First-principles data

r2SCAN+U shifted to the HSE06 gap run on monoclinic Li6FeV(CO3)2(PO4)2 in Pm, No. 6 finished: refractive index at long wavelengths = 1.64, electronic permittivity = 2.67, refractive index at 589 nm = 1.65, birefringence at long wavelengths = 0.084, birefringence at 589 nm = 0.088, Abbe number = 60
r2SCAN shifted to the HSE06 gap run on tetragonal magnesium thiogallate in I-4, No. 82 finished: refractive index at long wavelengths = 2.21, electronic permittivity = 4.90, refractive index at 589 nm = 2.30, birefringence at long wavelengths = 0.009, birefringence at 589 nm = 0.014, Abbe number = 20